compound; symmetry; case; functional; remark; total magnetization of the cell [μB]; maximum spin magnetic moment on a single atom [μB]
Al7P6As; Imm2; neutral Al-on-P antisite (site 2 of 3), 28-atom cell; r2SCAN; doubtful: the moment doesn't fit the electron count, so bands are partly filled on this k-mesh; 1.333; 0.223
IrTaO4; C2/m; neutral Ir_Ta center, supercell of 48 atoms; PBEsol; doubtful: the moment doesn't fit the electron count, so bands are partly filled on this k-mesh; 0.667; 0.192